Relaxed structures from a DFT study of Au on Pt's site at the 1/2⟨110⟩ edge dislocation in Pt (Fm-3m)

They can include metastable forms and reference structures, such as a clean host or a free molecule. Learned potentials proposed many of the starting structures, and made any amorphous part.

The defect in the dipole's cell (AuPt743), relaxed in PBEsol with the first 506 atoms held:
744
Lattice="43.3988 0 0 0.072 27.0599 2.4003 0 0 9.6012" pbc="T T T"
Pt 17.412 1.173 0.75
Pt 43.316 1.232 0.742
Pt 14.518 1.335 0.722
Pt 2.809 1.381 0.715
Pt 5.726 1.518 0.681
Pt 11.602 1.488 0.688
Pt 8.665 1.58 0.66
Pt 23.445 7.534 0.747
Pt 37.28 7.6 0.739
Pt 20.682 7.667 0.737
Pt 40.041 7.738 0.734
Pt 17.937 7.819 0.743
Pt 42.781 7.883 0.747
Pt 20.296 1.009 0.775
Pt 40.439 1.08 0.767
Pt 26.212 7.436 0.76
Pt 28.977 7.391 0.767
Pt 31.743 7.41 0.764
Pt 34.511 7.485 0.752
Pt 2.082 8.025 0.79
Pt 15.229 7.973 0.779
Pt 12.57 8.113 0.848
Pt 4.732 8.146 0.865
Pt 9.952 8.165 0.94
Pt 7.347 8.165 0.953
Pt 4.16 3.632 1.438
Pt 13.181 3.594 1.448
Pt 7.147 3.736 1.368
Pt 10.206 3.72 1.379
Pt 38.896 3.206 1.547
Pt 18.976 3.287 1.53
Pt 16.093 3.446 1.497
Pt 41.762 3.354 1.523
Pt 1.244 3.5 1.489
Pt 21.845 3.13 1.555
Pt 27.621 9.682 1.561
Pt 30.361 9.668 1.561
Pt 33.1 9.714 1.558
Pt 24.885 9.754 1.558
Pt 35.837 9.81 1.553
Pt 22.155 9.873 1.556
Pt 38.565 9.943 1.554
Pt 19.439 10.027 1.564
Pt 41.279 10.098 1.567
Pt 16.738 10.197 1.588
Pt 0.58 10.257 1.594
Pt 3.273 10.402 1.622
Pt 14.047 10.358 1.616
Pt 5.969 10.489 1.647
Pt 11.354 10.469 1.641
Pt 19.589 16.937 1.589
Pt 41.15 17.002 1.604
Pt 0.471 17.15 1.611
Pt 16.879 17.1 1.604
Pt 14.154 17.236 1.605
Pt 3.203 17.269 1.608
Pt 5.941 17.346 1.603
Pt 11.42 17.329 1.602
Pt 8.681 17.368 1.6
Pt 8.66 10.507 1.666
Pt 8.688 5.866 1.974
Pt 5.533 5.843 2.118
Pt 2.531 5.758 2.249
Pt 11.842 5.82 2.151
Pt 20.533 5.422 2.327
Pt 37.377 5.354 2.34
Pt 40.203 5.492 2.32
Pt 17.694 5.571 2.301
Pt 43.044 5.632 2.295
Pt 14.817 5.712 2.26
Pt 4.418 26.31 2.348
Pt 28.963 5.125 2.381
Pt 31.757 5.147 2.376
Pt 26.166 5.177 2.37
Pt 34.561 5.232 2.36
Pt 23.356 5.284 2.35
Pt 23.561 12.097 2.366
Pt 20.851 12.245 2.371
Pt 37.163 12.164 2.366
Pt 39.872 12.318 2.374
Pt 18.147 12.415 2.383
Pt 42.578 12.48 2.388
Pt 1.885 12.632 2.4
Pt 15.444 12.582 2.395
Pt 4.597 12.744 2.408
Pt 12.735 12.714 2.404
Pt 7.311 12.796 2.412
Pt 10.022 12.786 2.411
Pt 18.365 19.305 2.425
Pt 15.608 19.448 2.42
Pt 42.407 19.356 2.429
Pt 1.774 19.486 2.419
Pt 4.543 19.587 2.405
Pt 7.31 19.64 2.396
Pt 10.076 19.632 2.397
Pt 12.842 19.562 2.407
Pt 18.806 25.957 2.397
Pt 42.058 26.018 2.387
Pt 15.921 26.121 2.374
Pt 1.537 26.17 2.368
Pt 13.036 26.275 2.353
Pt 1.36 1.307 3.129
Pt 15.967 1.255 3.136
Pt 13.063 1.415 3.107
Pt 4.264 1.453 3.1
Pt 10.136 1.548 3.07
Pt 7.193 1.566 3.065
Pt 35.895 7.538 3.145
Pt 22.062 7.597 3.141
Pt 19.306 7.742 3.137
Pt 38.662 7.667 3.135
Pt 41.415 7.81 3.138
Pt 21.739 0.927 3.186
Pt 18.854 1.091 3.163
Pt 41.877 1.156 3.155
Pt 27.594 7.406 3.165
Pt 30.36 7.392 3.167
Pt 33.126 7.441 3.159
Pt 24.828 7.48 3.154
Pt 16.577 7.897 3.157
Pt 0.738 7.955 3.165
Pt 13.893 8.047 3.209
Pt 3.413 8.092 3.224
Pt 19.528 14.634 3.18
Pt 41.202 14.703 3.189
Pt 16.824 14.803 3.191
Pt 0.512 14.858 3.198
Pt 14.113 14.948 3.196
Pt 3.228 14.984 3.2
Pt 11.395 15.045 3.199
Pt 5.949 15.063 3.201
Pt 8.673 15.086 3.201
Pt 17.132 21.625 3.233
Pt 0.288 21.669 3.225
Pt 3.105 21.793 3.205
Pt 14.31 21.76 3.21
Pt 5.91 21.883 3.187
Pt 8.705 21.911 3.182
Pt 11.502 21.864 3.191
Pt 6.042 8.174 3.312
Pt 11.258 8.158 3.294
Pt 8.649 8.152 3.365
Pt 5.642 3.694 3.805
Pt 8.679 3.743 3.753
Pt 11.704 3.664 3.817
Pt 20.412 3.208 3.944
Pt 40.328 3.28 3.936
Pt 17.537 3.367 3.915
Pt 43.2 3.428 3.908
Pt 14.642 3.522 3.876
Pt 2.696 3.568 3.866
Pt 23.274 3.057 3.967
Pt 37.467 3.132 3.958
Pt 26.252 9.711 3.96
Pt 28.991 9.667 3.962
Pt 31.731 9.684 3.96
Pt 23.519 9.808 3.956
Pt 34.469 9.757 3.956
Pt 20.795 9.947 3.958
Pt 37.202 9.873 3.952
Pt 39.924 10.019 3.959
Pt 18.087 10.111 3.975
Pt 42.631 10.178 3.98
Pt 1.927 10.334 4.009
Pt 15.392 10.281 4.002
Pt 12.701 10.422 4.028
Pt 4.62 10.455 4.034
Pt 18.236 17.021 3.999
Pt 42.508 17.078 4.01
Pt 1.836 17.214 4.011
Pt 15.518 17.173 4.006
Pt 4.572 17.314 4.006
Pt 12.788 17.289 4.004
Pt 7.311 17.365 4.002
Pt 10.051 17.356 4.001
Pt 18.685 23.761 4.029
Pt 42.165 23.816 4.018
Pt 15.818 23.917 4.005
Pt 1.624 23.961 3.997
Pt 4.471 24.086 3.977
Pt 12.964 24.055 3.982
Pt 7.304 24.162 3.959
Pt 10.127 24.151 3.961
Pt 7.317 10.505 4.061
Pt 10.005 10.495 4.056
Pt 7.119 5.864 4.41
Pt 10.266 5.852 4.442
Pt 4.008 5.808 4.603
Pt 13.348 5.773 4.622
Pt 21.946 5.351 4.739
Pt 38.789 5.422 4.731
Pt 19.116 5.496 4.715
Pt 16.263 5.643 4.684
Pt 41.62 5.563 4.709
Pt 1.079 5.698 4.677
Pt 11.596 26.341 4.74
Pt 5.856 26.368 4.736
Pt 8.725 26.417 4.723
Pt 27.565 5.142 4.778
Pt 24.762 5.225 4.761
Pt 33.158 5.183 4.77
Pt 35.968 5.289 4.751
Pt 22.205 12.166 4.768
Pt 38.518 12.239 4.769
Pt 19.498 12.329 4.777
Pt 41.225 12.399 4.781
Pt 16.796 12.501 4.79
Pt 0.532 12.559 4.795
Pt 3.24 12.694 4.805
Pt 14.09 12.654 4.8
Pt 5.954 12.777 4.811
Pt 8.666 12.799 4.812
Pt 11.379 12.758 4.808
Pt 0.39 19.424 4.825
Pt 16.989 19.379 4.824
Pt 3.159 19.541 4.813
Pt 14.225 19.51 4.814
Pt 5.927 19.62 4.8
Pt 8.693 19.644 4.795
Pt 11.458 19.604 4.801
Pt 20.248 25.875 4.81
Pt 40.621 25.941 4.799
Pt 17.364 26.039 4.785
Pt 0.098 26.094 4.778
Pt 2.978 26.243 4.759
Pt 14.478 26.2 4.764
Pt 43.316 1.232 5.543
Pt 14.518 1.335 5.522
Pt 2.809 1.381 5.516
Pt 5.725 1.518 5.482
Pt 11.602 1.488 5.488
Pt 8.665 1.58 5.461
Pt 23.445 7.534 5.547
Pt 37.28 7.6 5.54
Pt 20.682 7.667 5.538
Pt 40.041 7.738 5.535
Pt 17.937 7.819 5.544
Pt 42.781 7.883 5.548
Pt 20.296 1.009 5.575
Pt 40.439 1.08 5.568
Pt 17.412 1.173 5.55
Pt 26.212 7.436 5.561
Pt 28.977 7.391 5.568
Pt 31.743 7.41 5.564
Pt 34.511 7.485 5.552
Pt 2.082 8.025 5.591
Pt 15.229 7.973 5.579
Pt 12.57 8.113 5.649
Pt 20.88 14.547 5.573
Pt 39.849 14.621 5.582
Pt 18.177 14.72 5.586
Pt 42.556 14.782 5.594
Pt 1.869 14.926 5.6
Pt 15.47 14.881 5.594
Pt 4.588 15.03 5.601
Pt 12.755 15.003 5.598
Pt 7.311 15.082 5.602
Pt 10.034 15.073 5.6
Pt 18.548 21.551 5.645
Pt 42.275 21.6 5.635
Pt 1.698 21.734 5.615
Pt 15.719 21.695 5.622
Pt 4.509 21.844 5.595
Pt 12.904 21.818 5.6
Pt 7.308 21.906 5.583
Pt 10.102 21.896 5.585
Pt 4.732 8.146 5.665
Pt 9.952 8.165 5.741
Pt 7.347 8.165 5.753
Pt 4.16 3.632 6.238
Pt 13.181 3.594 6.249
Pt 7.147 3.735 6.168
Pt 10.206 3.72 6.18
Pt 38.896 3.205 6.348
Pt 18.976 3.287 6.331
Pt 16.093 3.446 6.298
Pt 41.762 3.354 6.324
Pt 1.244 3.5 6.29
Pt 21.845 3.13 6.356
Pt 27.621 9.682 6.362
Pt 30.361 9.668 6.362
Pt 33.1 9.714 6.358
Pt 24.885 9.754 6.358
Pt 35.837 9.81 6.354
Pt 22.155 9.873 6.356
Pt 38.565 9.943 6.354
Pt 19.439 10.027 6.365
Pt 41.279 10.098 6.368
Pt 16.738 10.197 6.388
Pt 0.58 10.257 6.395
Pt 3.273 10.402 6.422
Pt 14.048 10.358 6.416
Pt 5.969 10.489 6.448
Pt 11.354 10.469 6.441
Pt 19.589 16.937 6.389
Pt 41.15 17.002 6.404
Pt 0.471 17.15 6.412
Pt 16.879 17.1 6.404
Pt 14.154 17.236 6.406
Pt 3.203 17.269 6.409
Pt 5.941 17.346 6.404
Pt 11.42 17.329 6.403
Pt 8.681 17.368 6.401
Pt 17.25 23.84 6.417
Pt 0.196 23.89 6.408
Pt 3.049 24.027 6.387
Pt 14.389 23.989 6.393
Pt 5.89 24.133 6.367
Pt 11.543 24.111 6.371
Pt 8.715 24.169 6.358
Pt 8.66 10.507 6.466
Pt 8.688 5.866 6.775
Pt 5.533 5.843 6.918
Pt 2.531 5.758 7.05
Pt 11.842 5.82 6.951
Pt 20.533 5.422 7.128
Pt 37.377 5.354 7.141
Pt 40.203 5.492 7.121
Pt 17.694 5.571 7.102
Pt 43.044 5.632 7.095
Pt 14.817 5.712 7.061
Pt 4.418 26.31 7.148
Pt 7.292 26.408 7.126
Pt 10.159 26.393 7.129
Pt 28.963 5.125 7.181
Pt 31.757 5.147 7.177
Pt 26.166 5.177 7.171
Pt 34.561 5.232 7.161
Pt 23.356 5.284 7.151
Pt 23.561 12.097 7.166
Pt 20.851 12.245 7.172
Pt 37.163 12.164 7.166
Pt 39.872 12.318 7.175
Pt 18.147 12.415 7.183
Pt 42.578 12.48 7.188
Pt 1.885 12.632 7.2
Pt 15.444 12.582 7.196
Pt 4.597 12.744 7.208
Pt 12.735 12.714 7.205
Pt 7.311 12.796 7.213
Pt 10.022 12.786 7.211
Pt 18.365 19.305 7.225
Pt 15.608 19.448 7.22
Pt 42.407 19.356 7.229
Pt 1.774 19.486 7.22
Pt 4.543 19.587 7.206
Pt 7.31 19.64 7.197
Pt 10.076 19.632 7.197
Pt 12.842 19.562 7.208
Pt 18.806 25.957 7.197
Pt 42.058 26.018 7.188
Pt 15.921 26.121 7.175
Pt 1.537 26.17 7.169
Pt 13.036 26.275 7.153
Pt 1.36 1.307 7.93
Pt 15.967 1.255 7.937
Pt 13.063 1.415 7.907
Pt 4.264 1.453 7.901
Pt 10.136 1.548 7.87
Pt 7.193 1.566 7.866
Pt 35.895 7.538 7.946
Pt 22.062 7.597 7.942
Pt 19.306 7.742 7.938
Pt 38.662 7.667 7.936
Pt 41.415 7.81 7.938
Pt 21.739 0.927 7.986
Pt 18.854 1.091 7.963
Pt 41.877 1.156 7.956
Pt 27.594 7.406 7.965
Pt 30.36 7.392 7.967
Pt 33.126 7.441 7.959
Pt 24.828 7.48 7.954
Pt 16.577 7.897 7.957
Pt 0.738 7.955 7.966
Pt 13.893 8.047 8.01
Pt 3.413 8.092 8.025
Pt 19.528 14.634 7.98
Pt 41.202 14.703 7.989
Pt 16.824 14.803 7.991
Pt 0.512 14.858 7.998
Pt 14.113 14.948 7.997
Pt 3.228 14.984 8.001
Pt 11.395 15.045 7.999
Pt 5.949 15.063 8.002
Pt 8.673 15.086 8.002
Pt 17.132 21.625 8.033
Pt 0.288 21.669 8.025
Pt 3.105 21.793 8.005
Pt 14.31 21.76 8.011
Pt 5.91 21.883 7.988
Pt 8.705 21.911 7.982
Pt 11.502 21.864 7.991
Pt 6.042 8.174 8.112
Pt 11.258 8.158 8.095
Pt 8.649 8.152 8.166
Pt 5.642 3.694 8.605
Pt 8.679 3.743 8.554
Pt 11.704 3.664 8.617
Pt 20.412 3.208 8.744
Pt 40.328 3.28 8.737
Pt 17.537 3.367 8.716
Pt 43.2 3.428 8.709
Pt 14.642 3.523 8.676
Pt 2.696 3.568 8.667
Pt 23.274 3.057 8.768
Pt 37.467 3.132 8.758
Pt 26.252 9.711 8.76
Pt 28.991 9.667 8.763
Pt 31.731 9.684 8.761
Pt 23.519 9.808 8.757
Pt 34.469 9.757 8.756
Pt 20.795 9.947 8.759
Pt 37.202 9.873 8.753
Pt 39.924 10.019 8.759
Pt 18.087 10.111 8.775
Pt 42.631 10.178 8.78
Pt 1.927 10.334 8.809
Pt 15.392 10.281 8.803
Pt 12.701 10.422 8.828
Pt 4.62 10.455 8.834
Pt 18.236 17.021 8.799
Pt 42.508 17.078 8.81
Pt 1.836 17.214 8.811
Pt 15.518 17.173 8.807
Pt 4.572 17.314 8.806
Pt 12.788 17.289 8.805
Pt 7.311 17.365 8.802
Pt 10.051 17.356 8.802
Pt 18.685 23.761 8.83
Pt 42.165 23.816 8.819
Pt 15.818 23.917 8.805
Pt 1.624 23.961 8.798
Pt 4.471 24.086 8.777
Pt 12.964 24.055 8.782
Pt 7.304 24.162 8.76
Pt 10.127 24.151 8.762
Pt 7.317 10.505 8.862
Pt 10.005 10.495 8.857
Pt 7.119 5.864 9.211
Pt 10.266 5.852 9.242
Pt 4.008 5.808 9.403
Pt 13.348 5.773 9.423
Pt 21.946 5.351 9.539
Pt 38.789 5.422 9.531
Pt 19.116 5.496 9.516
Pt 16.263 5.643 9.485
Pt 41.62 5.563 9.51
Pt 1.079 5.698 9.477
Pt 11.596 26.341 9.541
Pt 5.856 26.368 9.536
Pt 8.725 26.417 9.523
Pt 27.565 5.142 9.578
Pt 24.762 5.225 9.562
Pt 33.158 5.183 9.57
Pt 35.968 5.289 9.551
Pt 22.205 12.166 9.569
Pt 38.518 12.239 9.57
Pt 19.498 12.329 9.577
Pt 41.225 12.399 9.581
Pt 16.796 12.501 9.59
Pt 0.532 12.559 9.595
Pt 3.24 12.694 9.605
Pt 14.09 12.654 9.601
Pt 5.954 12.777 9.611
Pt 8.666 12.799 9.613
Pt 11.379 12.758 9.609
Pt 0.39 19.424 9.626
Pt 16.989 19.379 9.625
Pt 3.159 19.541 9.613
Pt 14.225 19.51 9.614
Pt 5.927 19.62 9.6
Pt 8.693 19.644 9.596
Pt 11.458 19.604 9.602
Pt 20.248 25.875 9.61
Pt 40.621 25.941 9.599
Pt 17.364 26.039 9.586
Pt 0.098 26.094 9.578
Pt 2.978 26.243 9.559
Pt 14.478 26.2 9.565
Pt 20.88 14.547 10.374
Pt 39.849 14.621 10.383
Pt 18.177 14.72 10.386
Pt 42.556 14.782 10.395
Pt 1.869 14.926 10.4
Pt 15.47 14.881 10.395
Pt 4.588 15.03 10.401
Pt 12.755 15.003 10.398
Pt 7.311 15.082 10.402
Pt 10.034 15.073 10.401
Pt 18.548 21.551 10.445
Pt 42.275 21.6 10.436
Pt 1.698 21.734 10.415
Pt 15.719 21.695 10.422
Pt 4.509 21.844 10.396
Pt 12.904 21.818 10.4
Pt 7.308 21.906 10.383
Pt 10.102 21.896 10.385
Pt 17.25 23.84 11.217
Pt 0.196 23.89 11.208
Pt 3.049 24.027 11.188
Pt 14.389 23.989 11.194
Pt 5.89 24.133 11.167
Pt 11.543 24.111 11.171
Pt 8.715 24.169 11.158
Pt 7.292 26.408 11.927
Pt 10.159 26.393 11.93
Pt 28.938 0.617 0.83
Pt 26.061 0.709 0.817
Pt 31.801 0.654 0.818
Pt 34.682 0.781 0.802
Pt 23.179 0.85 0.796
Pt 37.564 0.93 0.787
Pt 27.671 16.534 1.519
Pt 30.361 16.515 1.515
Pt 24.975 16.622 1.543
Pt 33.059 16.567 1.534
Pt 27.54 2.889 1.596
Pt 30.362 2.867 1.601
Pt 33.19 2.939 1.584
Pt 24.701 2.99 1.577
Pt 36.036 3.061 1.566
Pt 35.751 16.691 1.557
Pt 22.285 16.768 1.566
Pt 38.444 16.844 1.584
Pt 29.039 18.862 2.225
Pt 31.647 18.836 2.266
Pt 26.432 18.88 2.295
Pt 34.268 18.936 2.34
Pt 29 11.946 2.364
Pt 26.278 11.995 2.365
Pt 31.725 11.964 2.364
Pt 34.448 12.04 2.364
Pt 23.79 19 2.367
Pt 21.098 19.149 2.411
Pt 36.94 19.068 2.397
Pt 39.659 19.211 2.425
Pt 36.302 25.718 2.434
Pt 21.69 25.795 2.424
Pt 39.183 25.867 2.41
Pt 27.502 25.51 2.487
Pt 30.458 25.451 2.488
Pt 24.586 25.639 2.451
Pt 33.401 25.578 2.46
Pt 27.504 0.647 3.224
Pt 30.368 0.618 3.225
Pt 33.237 0.71 3.209
Pt 24.622 0.776 3.208
Pt 36.122 0.854 3.196
Pt 39.003 1.005 3.178
Pt 27.651 14.247 3.158
Pt 30.365 14.228 3.158
Pt 24.938 14.329 3.161
Pt 33.08 14.279 3.16
Pt 35.791 14.391 3.165
Pt 22.231 14.466 3.169
Pt 38.497 14.541 3.176
Pt 40.862 21.53 3.246
Pt 22.83 21.333 3.296
Pt 35.144 21.271 3.312
Pt 38.025 21.392 3.269
Pt 19.967 21.475 3.259
Pt 25.773 21.223 3.384
Pt 32.148 21.174 3.469
Pt 28.886 21.158 3.603
Pt 29.019 16.517 3.913
Pt 31.709 16.528 3.928
Pt 26.323 16.569 3.932
Pt 34.405 16.621 3.945
Pt 26.123 2.933 3.988
Pt 28.951 2.866 4.001
Pt 31.774 2.894 3.993
Pt 34.611 2.996 3.975
Pt 23.63 16.69 3.954
Pt 37.096 16.765 3.971
Pt 20.939 16.852 3.979
Pt 39.795 16.923 3.996
Pt 39.299 23.67 4.043
Pt 33.503 23.392 4.121
Pt 24.464 23.458 4.109
Pt 36.42 23.527 4.076
Pt 21.563 23.602 4.062
Pt 27.418 23.328 4.171
Pt 30.493 23.268 4.171
Pt 30.34 18.869 4.616
Pt 25.116 18.933 4.735
Pt 27.738 18.854 4.654
Pt 32.952 18.873 4.704
Pt 30.36 5.126 4.78
Pt 30.363 11.947 4.764
Pt 24.918 12.039 4.765
Pt 27.639 11.963 4.764
Pt 33.087 11.996 4.764
Pt 35.806 12.097 4.765
Pt 35.598 19 4.774
Pt 22.45 19.073 4.793
Pt 38.294 19.139 4.815
Pt 19.737 19.227 4.822
Pt 41.03 19.284 4.83
Pt 34.852 25.644 4.849
Pt 23.137 25.717 4.84
Pt 37.744 25.794 4.824
Pt 28.986 25.447 4.883
Pt 31.927 25.496 4.865
Pt 26.045 25.566 4.872
Pt 28.939 0.615 5.631
Pt 26.068 0.705 5.616
Pt 31.799 0.652 5.619
Pt 34.676 0.779 5.601
Pt 23.181 0.851 5.598
Pt 37.562 0.929 5.588
Pt 29.008 14.229 5.558
Pt 31.723 14.247 5.56
Pt 26.294 14.28 5.559
Pt 34.437 14.33 5.563
Pt 23.584 14.392 5.565
Pt 37.144 14.463 5.571
Pt 24.286 21.273 5.731
Pt 36.597 21.329 5.689
Pt 21.395 21.402 5.676
Pt 39.445 21.46 5.658
Pt 33.688 21.215 5.759
Pt 27.278 21.183 5.88
Pt 30.506 21.164 5.958
Pt 27.67 16.533 6.321
Pt 30.362 16.518 6.315
Pt 24.975 16.621 6.343
Pt 33.059 16.568 6.338
Pt 27.54 2.889 6.396
Pt 30.362 2.868 6.4
Pt 33.189 2.938 6.384
Pt 24.701 2.991 6.378
Pt 36.036 3.062 6.367
Pt 35.751 16.69 6.357
Pt 22.285 16.768 6.366
Pt 38.444 16.843 6.385
Pt 20.122 23.681 6.445
Pt 40.733 23.743 6.431
Pt 32.011 23.32 6.539
Pt 25.931 23.396 6.546
Pt 23.01 23.529 6.486
Pt 34.968 23.46 6.501
Pt 37.862 23.599 6.46
Pt 28.944 23.28 6.58
Pt 29.042 18.857 7.017
Pt 26.432 18.877 7.099
Pt 31.642 18.851 7.053
Pt 34.267 18.934 7.146
Pt 29 11.945 7.164
Pt 26.278 11.995 7.165
Pt 31.726 11.964 7.164
Pt 34.448 12.041 7.165
Pt 23.79 19 7.169
Pt 21.099 19.149 7.212
Pt 36.939 19.068 7.2
Pt 39.657 19.212 7.226
Pt 36.297 25.719 7.237
Pt 21.69 25.796 7.226
Pt 39.183 25.868 7.212
Pt 27.522 25.494 7.283
Pt 30.457 25.458 7.27
Pt 24.59 25.642 7.257
Pt 33.384 25.565 7.256
Pt 27.506 0.649 8.024
Pt 30.368 0.618 8.03
Pt 33.236 0.712 8.008
Pt 24.625 0.775 8.006
Pt 36.12 0.854 7.994
Pt 39.002 1.004 7.978
Pt 27.65 14.244 7.958
Pt 30.365 14.225 7.958
Pt 24.938 14.329 7.962
Pt 33.081 14.281 7.961
Pt 35.792 14.392 7.966
Pt 22.231 14.466 7.969
Pt 38.497 14.541 7.977
Pt 40.862 21.53 8.046
Pt 22.834 21.334 8.099
Pt 35.141 21.272 8.119
Pt 38.023 21.393 8.072
Pt 19.967 21.475 8.059
Pt 25.778 21.224 8.198
Pt 32.154 21.182 8.212
Pt 28.882 21.159 8.326
Pt 29.013 16.505 8.712
Pt 31.712 16.528 8.726
Pt 26.321 16.57 8.733
Pt 34.405 16.626 8.747
Pt 26.123 2.933 8.787
Pt 28.952 2.867 8.802
Pt 31.773 2.895 8.794
Pt 34.611 2.997 8.775
Pt 23.63 16.69 8.755
Pt 37.096 16.766 8.771
Pt 20.938 16.852 8.779
Pt 39.795 16.923 8.797
Pt 39.3 23.67 8.844
Pt 33.49 23.391 8.925
Pt 24.467 23.46 8.914
Pt 36.417 23.528 8.879
Pt 21.562 23.603 8.863
Pt 27.438 23.325 8.974
Pt 30.489 23.279 8.954
Pt 30.338 18.83 9.41
Pt 25.118 18.932 9.537
Pt 27.744 18.86 9.454
Pt 32.942 18.888 9.506
Pt 30.359 5.126 9.581
Pt 30.363 11.946 9.565
Pt 24.918 12.04 9.566
Pt 27.638 11.962 9.565
Pt 33.087 11.996 9.565
Pt 35.806 12.098 9.565
Pt 35.594 19.002 9.576
Pt 22.45 19.073 9.594
Pt 38.294 19.139 9.616
Pt 19.736 19.227 9.622
Pt 41.031 19.283 9.63
Pt 34.844 25.643 9.645
Pt 23.137 25.717 9.64
Pt 37.743 25.793 9.623
Pt 28.994 25.448 9.691
Pt 31.918 25.495 9.672
Pt 26.054 25.564 9.668
Pt 29.008 14.227 10.359
Pt 31.722 14.246 10.36
Pt 26.294 14.281 10.36
Pt 34.437 14.33 10.363
Pt 23.584 14.392 10.366
Pt 37.144 14.464 10.371
Pt 24.288 21.272 10.531
Pt 36.595 21.329 10.489
Pt 21.391 21.401 10.475
Pt 39.448 21.46 10.457
Pt 33.665 21.223 10.561
Pt 27.326 21.187 10.684
Au 30.502 21.156 10.745
Pt 20.121 23.681 11.246
Pt 40.734 23.743 11.231
Pt 25.938 23.39 11.338
Pt 23.008 23.527 11.284
Pt 34.966 23.459 11.297
Pt 37.863 23.598 11.258
Pt 28.933 23.3 11.408
Pt 32.02 23.335 11.359
